Calculated properties

formula, space group, method, result
ZrTi2S6, P21/m, r²SCAN, ε_inf 12.18
CuKCl2, "I-42m, no. 121", r²SCAN, magnetic moment 0.00 μ_B/atom
ordered Hg2AsI0.5Br0.5, "Pmma, no. 51", r2SCAN+rVV10, calculated lowest direct bandgap 0.78 eV
K2HgTiO4, Amm2, r²SCAN, largest squared coupling factor of the longitudinal thickness mode 46.1 %; piezoelectric coefficient e_33 along the direction of its maximum 2.02 C m⁻²; hydrostatic piezoelectric charge coefficient 23.0 pC/N; algebraically smallest principal piezoelectric strain constant under a polar-axis field -4.3 pC/N; highest piezoelectric coupling k² for thickness-shear vibration 96.5 %